Calculated properties

formula; system; functional; remark; Gibbs energy barrier at 25 °C (largest rise from the reactants or any minimum reached first) [kJ/mol]; log10 of the Eyring rate per bond in s⁻¹ (25 °C, 1 mol/L of etchant)
reaction of the H₂PO₄⁻ anion with WO₂(OH)–OWO₂OH (model compound for WO₃) that cleaves the W–O linkage in water; 3 additional explicit waters, etchant concentration 1 mol/L, via initial coordination of the entering group to the metal; ωB97M-V/C-PCM//B3LYP-D4; "this method missed its lab check; the metal has fewer neighbors than in many solids, so may react far more easily than its film; the metal may hold too few waters; ωB97M-V's barriers on metals are below measured ones; forms with a further bridge, which can be much lower, were left out"; 31.6; 7.3